DFT results

compound & symmetry & system & method & result \\
\hline
CuWMoAl & F-43m & - & SevenNet-l3i5 (machine-learned potential) & frequency of the lowest Γ-point optical mode (negative values denote imaginary frequencies) 112.6 cm⁻¹ \\
Pt2Ni2GeSi & P-6m2 & - & MACE-MPA-0 (machine-learned potential) & frequency of the lowest Γ-point optical mode (negative values denote imaginary frequencies) -115.1 cm⁻¹ \\
wurtzite CuCl & P63mc & +2% uniaxial strain along [1-100], other dimensions held & GFN1-xTB (tight binding) & frequency of the lowest Γ-point optical mode (negative values denote imaginary frequencies) 52.59 cm⁻¹ \\
tetrataenite (NiFe) & - & +2% biaxial strain in the (001) plane, other dimensions held & SevenNet-l3i5 (machine-learned potential) & frequency of the lowest Γ-point optical mode (negative values denote imaginary frequencies) 166.9 cm⁻¹ \\
In3Ga3As5Sb & Cm & - & GFN1-xTB (tight binding) & frequency of the lowest Γ-point optical mode (negative values denote imaginary frequencies) -29.13 cm⁻¹ \\
Sn2SeTe & R-3m & at 1.5 GPa & PBEsol & frequency of the lowest Γ-point optical mode (negative values denote imaginary frequencies) 51.75 cm⁻¹ \\
anti-CdCl2-type cesium oxide & R-3m & -2.25% biaxial strain in the (0001) plane, other dimensions held & revPBE+D3(BJ) & frequency of the lowest Γ-point optical mode (negative values denote imaginary frequencies) 52.58 cm⁻¹ \\
Ga4Sb3P & P-43m & - & PET-OMAD-S (machine-learned potential) & frequency of the lowest Γ-point optical mode (negative values denote imaginary frequencies) 56.66 cm⁻¹ \\
NbP & P-6m2 & on the lattice of WP & PBEsol & frequency of the lowest Γ-point optical mode (negative values denote imaginary frequencies) 419.3 cm⁻¹ \\
Sr2SbNbO6 & Pmm2 & - & SevenNet-0 (machine-learned potential) & frequency of the lowest Γ-point optical mode (negative values denote imaginary frequencies) -93.73 cm⁻¹ \\
Al3PAs2 & Imm2 & +2% uniaxial strain along [010] & r2SCAN & frequency of the lowest Γ-point optical mode (negative values denote imaginary frequencies) 105.2 cm⁻¹; mean electronic dielectric constant ε_∞ 7.954; static refractive index n(0) averaged over directions 2.820 \\
HfZr2NbO8 & P-4m2 & - & PET-OMat-S (machine-learned potential) & frequency of the lowest Γ-point optical mode (negative values denote imaginary frequencies) 14.51 cm⁻¹ \\
La2O2Se & P-3m1 & -1% biaxial strain in the (0001) plane & PBE & frequency of the lowest Γ-point optical mode (negative values denote imaginary frequencies) 98.79 cm⁻¹ \\
wurtzite InN & P63mc & -1.5% biaxial strain in the (0001) plane & GFN1-xTB (tight binding) & frequency of the lowest Γ-point optical mode (negative values denote imaginary frequencies) 67.92 cm⁻¹ \\
Ge3Sn3N8 & R3 & - & PET-OMat-S (machine-learned potential) & frequency of the lowest Γ-point optical mode (negative values denote imaginary frequencies) 90.62 cm⁻¹ \\
Mo2Te3S & - & nanosheet, +1.2% biaxial strain in its plane & r2SCAN & frequency of the lowest Γ-point optical mode (negative values denote imaginary frequencies) 85.52 cm⁻¹ \\